Calculated properties

TaO2 (tantalum dioxide) (space group I41/amd) / r2SCAN meta-GGA / ωp: 5.32 eV / Fermi velocity vF (rms): 7.75 ×10⁵ m/s / ρλ: 13.6 ×10⁻¹⁶ Ω m² / smallest intraband plasma frequency: 2.31 eV / ωp,max: 6.30 eV / ρλ product along the best axis: 9.75 ×10⁻¹⁶ Ω m²
KBe2ScF8 (space group C2/m) / r2SCAN shifted to the HSE06 gap / long-wavelength index of refraction: 1.36 / optical dielectric constant: 1.85 / index of refraction at 589 nm: 1.37 / optical birefringence (λ → ∞): 0.010 / birefringence value (Δn) at λ = 589 nm: 0.010 / Abbe number: 100